DFT results

Hf₂Sn₂Te₃S₅ [P1, no. 1] / rVV10 (remark: doubtful: it relaxed to a cell whose proportions differ from the given one's by over 8%) / energy of mixing from HfSnS4 and HfSnTe4 in the C2/m structure -4.049 meV/atom